Calculated properties

| compound | case | functional | remark | result |
|---|---|---|---|---|
| Ge(100)-(2×1), with one OH and one H on each dimer, and every OH on the same side of the row | Cl atom (in Cl3Si; bonded to Si; one of 3 alike) of the adsorbed product of the step O-H* + SiCl4 → O-SiCl3* + HCl, coverage 0.78 per nm² | r2SCAN ΔSCF on r2SCAN+rVV10 geometries | its lab check passed, but had no case like this; the product may have lower forms | core-level Cl 2p3/2 binding energy (from the vacuum level of the adsorbate-free surface, calibrated to one measured line) 205.07 eV |
| clean Y2O3(111) (bixbyite, space group Ia-3) | Cl atom (bonded to 3 Y of the surface) of reacted HCl (split into Cl (on Y) and H (on O)), coverage 0.52 per nm² | r2SCAN ΔSCF on r2SCAN+rVV10 geometries | its lab check passed, but had no case like this; other products may be lower | core-level Cl 2p3/2 binding energy (from the vacuum level of the adsorbate-free surface, calibrated to one measured line) 203.38 eV |
| amorphous Al2O3 with 7.2 F per nm² | Cl atom (bonded to Cl, and to Al of the surface) of intact adsorbed Cl2, coverage 0.90 per nm² | HSE06 ΔSCF on r2SCAN+rVV10 geometries | its lab check passed, but had no case like this; one small patch, and a learned potential made the glass; the surface is metastable, as it has a lower form; less sure, as electrons probably drifted into a level that the hole pulls down | core-level Cl 2p3/2 binding energy (from the vacuum level of the adsorbate-free surface, calibrated to one measured line) 207.99 eV |
| bare Ta(110) surface | Cl atom (bonded to 3 Ta of the surface; one of 4 alike) of reacted MoCl5 (split into Mo (on Ta) and 5 × Cl (on Ta)), coverage 0.81 per nm² | RPBE ΔSCF on r2SCAN+rVV10 geometries | its lab check passed, but had no case like this; other products may be lower | core-level Cl 2p3/2 binding energy (from the Fermi level, calibrated to one measured line) 199.61 eV |
| clean In2O3(111) (bixbyite, space group Ia-3) | Cl atom (bonded to 2 In of the surface) of reacted SiCl4 (split into Cl3Si (on O) and Cl (on In)), coverage 0.56 per nm² | HSE06 ΔSCF on r2SCAN+rVV10 geometries | its lab check passed, but had no case like this; other products may be lower | core-level Cl 2p3/2 binding energy (from the vacuum level of the adsorbate-free surface, calibrated to one measured line) 203.32 eV |
| bare Cu(100) surface | Cl atom (in Cl3Si; bonded to Si) of reacted SiCl4 (split into Cl3Si (on Cu) and Cl (on Cu)), coverage 0.99 per nm² | PBEsol ΔSCF on r2SCAN+rVV10 geometries | its lab check passed, but had no case like this; other products may be lower | core-level Cl 2p3/2 binding energy (from the Fermi level, calibrated to one measured line) 199.19 eV |
| clean NiAl(110) | Cl atom (bonded to W, and to Ni of the surface) of intact adsorbed WCl6, coverage 1.08 per nm² | PBEsol ΔSCF on r2SCAN+rVV10 geometries | its lab check passed, but had no case like this; partly dissociated, with a bond stretched by over 18%; may be in another magnetic state; at best metastable, as a reacted form is lower | core-level Cl 2p3/2 binding energy (from the Fermi level, calibrated to one measured line) 198.97 eV |
| hydroxyl-covered hexagonal La2O3(0001) bearing 10.0 OH groups per square nanometer | Cl atom (bonded to Hf, and to 2 La of the surface) of intact adsorbed HfCl4, coverage 0.83 per nm² | r2SCAN ΔSCF on r2SCAN+rVV10 geometries | its lab check passed, but had no case like this; one of several forms of this termination; the surface is metastable, as it has a lower form; a bond of the surface opens; a little less sure, as it converged slowly | core-level Cl 2p3/2 binding energy (from the vacuum level of the adsorbate-free surface, calibrated to one measured line) 202.16 eV |
| bare amorphous HfO2 substrate | Cl atom (in Cl3Hf; bonded to Hf; Cl-Hf 2.35 Å) of reacted HfCl4 (split into Cl3Hf (on Hf and O) and Cl (on Hf)), coverage 0.84 per nm² | PBEsol ΔSCF on r2SCAN+rVV10 geometries | its lab check passed, but had no case like this; one small patch, and a learned potential made the glass; other products may be lower | core-level Cl 2p3/2 binding energy (from the vacuum level of the adsorbate-free surface, calibrated to one measured line) 203.81 eV |
| clean monoclinic ZrO2(-111) surface | Cl atom (bonded to Cl) of intact adsorbed Cl2, coverage 0.75 per nm² | r2SCAN ΔSCF on r2SCAN+rVV10 geometries | its lab check passed, but had no case like this; at best metastable, as a reacted form is lower; less sure, as electrons probably drifted into a level that the hole pulls down | core-level Cl 2p3/2 binding energy (from the vacuum level of the adsorbate-free surface, calibrated to one measured line) 204.93 eV |
| amorphous Si2N2O surface bearing 1.7 NH2, 3.4 OH and 3.4 NH nm⁻² | Cl atom (bonded to Zr; one of 4 alike) of intact adsorbed ZrCl4, coverage 0.85 per nm² | HSE06 ΔSCF on r2SCAN+rVV10 geometries | its lab check passed, but had no case like this; one small patch, and a learned potential made the glass; the surface is metastable, as it has a lower form | core-level Cl 2p3/2 binding energy (from the vacuum level of the adsorbate-free surface, calibrated to one measured line) 203.64 eV |
| 4H-SiC (11-20), clean | Cl atom (bonded to Hf; Cl-Hf 2.33 Å) of intact adsorbed HfCl4, coverage 0.93 per nm² | PBEsol ΔSCF on r2SCAN+rVV10 geometries | its lab check passed, but had no case like this | core-level Cl 2p3/2 binding energy (from the vacuum level of the adsorbate-free surface, calibrated to one measured line) 204.51 eV |
| O-covered Ir(111) (0.25 ML, fcc sites, 2×2) | Cl atom (in C2H6ClSi; bonded to Si, and to Ir of the surface) of reacted SiMe2Cl2 (split into C2H6ClSi (on Ir and O) and Cl (on Ir)), coverage 0.98 per nm² | PBEsol ΔSCF on r2SCAN+rVV10 geometries | its lab check passed, but had no case like this; other products may be lower | core-level Cl 2p3/2 binding energy (from the Fermi level, calibrated to one measured line) 199.04 eV |
| hydroxylated wurtzite ZnO(0001) with a bridging OH density of 5.6 × 10¹⁴ cm⁻² | Cl atom (bonded to Zn of the surface) of reacted AlCl3 (split into AlCl2 (on O and Zn) and Cl (on Zn)), coverage 0.92 per nm² | r2SCAN ΔSCF on r2SCAN+rVV10 geometries | its lab check passed, but had no case like this; the slab has an unscreened polarization field; the slab's own field lowers the top's lines by roughly 0.2 eV against the substrate's; other products may be lower | core-level Cl 2p3/2 binding energy (from the vacuum level of the adsorbate-free surface, calibrated to one measured line) 201.52 eV |
| α-cristobalite SiO2(101) with 4.9 Q³ silanols/nm² | Cl atom (in Cl2Hf; bonded to Hf; accepting an H bond from O; one of 2 alike) of the adsorbed product of the step O-HfCl3* + H → O-HfCl2* + HCl (earlier: HfCl4 binds at O-H and loses Cl as HCl), coverage 0.61 per nm² | HSE06 ΔSCF on r2SCAN+rVV10 geometries | its lab check passed, but had no case like this; the product may have lower forms | core-level Cl 2p3/2 binding energy (from the vacuum level of the adsorbate-free surface, calibrated to one measured line) 204.34 eV |
| clean (001)-oriented C54 TiSi2 surface | Cl atom (in Cl3W; bonded to W) of reacted WCl6 (split into Cl3W (on Si and Ti) and 3 × Cl (on Ti)), coverage 0.64 per nm² | RPBE ΔSCF on r2SCAN+rVV10 geometries | its lab check passed, but had no case like this; the thin slab distorts; the surface is metastable, as it has a lower form; other products may be lower; a charge-transfer final state, so the main line may lie higher | core-level Cl 2p3/2 binding energy (from the Fermi level, calibrated to one measured line) 197.83 eV |